First-principles data

Q: What does DFT (LDA) give for a (010) slab of ordered Mg0.25Zn0.75Se0.25Te0.75 in No. 8 (d_slab = 4.3 Å) (remark: doubtful: it includes the strain energy of another functional's geometry)?
A: The surface energy is 0.39 J/m2.

Q: What does DFT (PBEsol) give for Cu2InAlS2Se2 in C2?
A: The volume is 21.0 Å³/atom.

Task: estimate the DFT (PBEsol) result for a (101) thin film of Mg2PdSn2 (roughly 9 angstroms thick, using the ordered phase's crystallographic axes).
Answer: lattice constant a 4.655 Å, lattice constant b 20.13 Å, mean distance to the nearest neighbour 2.699 Å and height between the outermost atoms 7.733 Å

Q: What does DFT (PBEsol) give for Ge_Ga in Cu2GaLa2 in No. 127 (1 in every 6 substituted)?
A: The density of states within about 0.4 eV of the Fermi level is 0.723 states/eV per atom.